Simulation summary

formula	system	theory	remark	σ_ion (total, electron impact, 8 eV) [Å²]	σ_ion (total, electron impact, 10 eV) [Å²]	σ_ion (total, electron impact, 12 eV) [Å²]	σ_ion (total, electron impact, 15 eV) [Å²]	σ_ion (total, electron impact, 20 eV) [Å²]	σ_ion (total, electron impact, 30 eV) [Å²]
gaseous MoMe3	name: trimethylmolybdenum	binary-encounter-Bethe (BEB) theory on Hartree-Fock orbitals with an ωB97M-V threshold	not checked against measurements; Hartree-Fock's electronic state may differ from DFT's	0.0429	0.292	0.975	2.55	6.13	10.7
gaseous In(NEtMe)2	name: bis(ethylmethylamido)indium	binary-encounter-Bethe (BEB) theory on Hartree-Fock orbitals with an ωB97M-V threshold	not checked against measurements; its ionization threshold is unsure	0.174	0.843	1.80	3.90	9.04	16.7
gaseous Ta(OEt)3	name: triethoxotantalum	binary-encounter-Bethe (BEB) theory on Hartree-Fock orbitals with an ωB97M-V threshold	not checked against measurements; Hartree-Fock's electronic state may differ from DFT's	1.23	2.14	2.86	4.85	9.77	17.5
gaseous MoCp2Me	name: bis(cyclopentadienyl)(methyl)molybdenum	binary-encounter-Bethe (BEB) theory on Hartree-Fock orbitals with an ωB97M-V threshold	not checked against measurements; Hartree-Fock's electronic state may differ from DFT's	0.393	1.35	3.38	6.44	12.7	21.7
gaseous CoCp2	name: bis(cyclopentadienyl)cobalt	binary-encounter-Bethe (BEB) theory on Hartree-Fock orbitals with an ωB97M-V threshold	not checked against measurements; its ionization threshold is unsure; Hartree-Fock's electronic state may differ from DFT's; a ground state's spin is unsure	0.354	1.12	2.45	4.42	8.84	15.9
gaseous Mo(NtBu)2(NH2)	name: amidobis(tert-butylimido)molybdenum	binary-encounter-Bethe (BEB) theory on Hartree-Fock orbitals with an ωB97M-V threshold	not checked against measurements; Hartree-Fock's electronic state may differ from DFT's	0.113	0.457	1.32	3.82	10.6	20.7
gaseous BMe(OMe)	name: methoxo(methyl)boron	binary-encounter-Bethe (BEB) theory on Hartree-Fock orbitals with an ωB97M-V threshold	not checked against measurements	0.112	0.413	0.670	1.20	3.01	5.91
gaseous ZrEtCl	name: chloro(ethyl)zirconium	binary-encounter-Bethe (BEB) theory on Hartree-Fock orbitals with an ωB97M-V threshold	not checked against measurements; Hartree-Fock's electronic state may differ from DFT's; a ground state's spin is unsure	0.435	1.08	1.92	3.78	6.96	10.9
gaseous Zr(SH)2	name: bis(sulfanyl)zirconium	binary-encounter-Bethe (BEB) theory on Hartree-Fock orbitals with an ωB97M-V threshold	not checked against measurements; Hartree-Fock's electronic state may differ from DFT's; a ground state's spin is unsure	0.219	0.694	1.95	4.27	7.61	11.2
gaseous BCl(OiPr)	name: chloro(isopropoxo)boron	binary-encounter-Bethe (BEB) theory on Hartree-Fock orbitals with an ωB97M-V threshold	not checked against measurements	0.00149	0.240	0.461	1.35	4.20	8.69
gaseous ZrCl(NMe2)	name: chloro(dimethylamido)zirconium	binary-encounter-Bethe (BEB) theory on Hartree-Fock orbitals with an ωB97M-V threshold	not checked against measurements; Hartree-Fock's electronic state may differ from DFT's; a ground state's spin is unsure	0.483	1.16	2.00	3.94	7.36	11.9
gaseous ReH	name: rhenium monohydride	binary-encounter-Bethe (BEB) theory on Hartree-Fock orbitals with an ωB97M-V threshold	not checked against measurements; Hartree-Fock's electronic state may differ from DFT's	0.0900	0.553	1.10	2.19	3.74	5.37
gaseous Nb(NH2)2	name: diamidoniobium	binary-encounter-Bethe (BEB) theory on Hartree-Fock orbitals with an ωB97M-V threshold	not checked against measurements; Hartree-Fock's electronic state may differ from DFT's	0.299	0.955	1.89	3.35	5.64	8.49
gaseous La(iPr-fmd)	name: (N,N'-diisopropylformamidinato)lanthanum	binary-encounter-Bethe (BEB) theory on Hartree-Fock orbitals with an ωB97M-V threshold	not checked against measurements; Hartree-Fock's electronic state may differ from DFT's; a ground state's spin is unsure	5.62	7.65	9.16	11.5	16.4	23.2
gaseous InH(OiPr)	name: hydrido(isopropoxo)indium	binary-encounter-Bethe (BEB) theory on Hartree-Fock orbitals with an ωB97M-V threshold	not checked against measurements	0.0437	0.349	0.769	1.98	4.86	9.04
gaseous Ru(CO)4(NCMe)	name: (acetonitrile)tetracarbonylruthenium	binary-encounter-Bethe (BEB) theory on Hartree-Fock orbitals with an ωB97M-V threshold	not checked against measurements; Hartree-Fock's electronic state may differ from DFT's	0.210	0.996	1.86	3.16	6.38	13.1
gaseous Y(EtCp)3	name: tris(ethylcyclopentadienyl)yttrium	binary-encounter-Bethe (BEB) theory on Hartree-Fock orbitals with an ωB97M-V threshold	not checked against measurements; Hartree-Fock's electronic state may differ from DFT's	0.285	2.23	4.71	9.21	19.8	35.7
gaseous Sb(NH2)	name: amidoantimony	binary-encounter-Bethe (BEB) theory on Hartree-Fock orbitals with an ωB97M-V threshold	not checked against measurements; a ground state's spin is unsure	0.0851	0.676	1.41	2.64	4.28	6.30
gaseous W(NtBu)2(NMe2)2	name: bis(tert-butylimido)bis(dimethylamido)tungsten (BTBMW)	binary-encounter-Bethe (BEB) theory on Hartree-Fock orbitals with an ωB97M-V threshold	not checked against measurements; Hartree-Fock's electronic state may differ from DFT's	0.170	0.740	2.07	5.48	15.0	29.4
gaseous Hf(EtCp)(NMe2)3	name: tris(dimethylamido)(ethylcyclopentadienyl)hafnium	binary-encounter-Bethe (BEB) theory on Hartree-Fock orbitals with an ωB97M-V threshold	not checked against measurements; Hartree-Fock's electronic state may differ from DFT's	0.226	1.27	2.98	6.55	15.5	29.1
gaseous HfCp	name: (cyclopentadienyl)hafnium	binary-encounter-Bethe (BEB) theory on Hartree-Fock orbitals with an ωB97M-V threshold	not checked against measurements; its ionization threshold is unsure; Hartree-Fock's electronic state may differ from DFT's	1.28	2.80	4.52	6.51	9.67	13.7
gaseous NbO(OMe)	name: methoxooxoniobium	binary-encounter-Bethe (BEB) theory on Hartree-Fock orbitals with an ωB97M-V threshold	not checked against measurements; Hartree-Fock's electronic state may differ from DFT's	0.145	0.526	0.941	1.98	4.03	7.01
gaseous InH2(NEt2)	name: (diethylamido)dihydridoindium	binary-encounter-Bethe (BEB) theory on Hartree-Fock orbitals with an ωB97M-V threshold	not checked against measurements	0.0545	0.479	1.07	2.71	6.54	12.1
gaseous ZnMe(NEt2)	name: (diethylamido)(methyl)zinc	binary-encounter-Bethe (BEB) theory on Hartree-Fock orbitals with an ωB97M-V threshold	not checked against measurements	0.133	0.585	1.15	2.70	6.63	12.5